Computed values

KNaZnSe2, (001)-oriented slab, ~8 Å thick, indexed on the ordered crystal's axes, outermost Se replaced by Te; HSE06 hybrid DFT; ionization energy: 5.28 eV
LaAlWO6 (11-20) (P312, No. 149), 10.1 Å thin film; DFT (PBEsol); ionization energy: 7.02 eV
BaAg2Bi2 (1 0 0) (P4/nmm, No. 129), 4.9 Å thin film; r2SCAN+SOC; ionization energy: 3.47 eV
InBr3 (C2/m, No. 12), two-dimensional (2D) nanosheet, 1-layer-thick film; r2SCAN meta-GGA; ionization energy: 7.68 eV